Crystal  System  Functional  Remark  Bader charge of the attacked Nb [e]  Bader charge of the leaving O [e]  Bader charge of the molecule's Br [e]  Bader charge of the transferred H [e]
non-crystalline Nb2O5  reaction Nb-O + HBr → Nb-Br + H-O of one molecule with one Nb-O bond, product of attack on Nb with 5 O ligands, at one bond of length 2.09 Å selected for a low TS, leaving O attached to 2 Nb at 127° relative to the bond  r²SCAN+rVV10  a learned potential made the glass; other bonds change too; the molecule falls apart with no barrier; the attacked bond doesn't fully break  2.79  -1.26  -0.59  0.64